Computed values

| formula | symmetry | functional | cell volume per atom [A^3/atom] |
|---|---|---|---|
| PbMg2S3 | P-3m1 | r2SCAN+SOC | 20.5 |
| Co2Zr2Ca | I4/mmm | PET-OMat-S (machine-learned potential) | 20.2 |
| PdCs2H6 | Fm-3m | LDA | 18.3 |
| RuW2Ta3 | Cmm2 | HISS | 16.3 |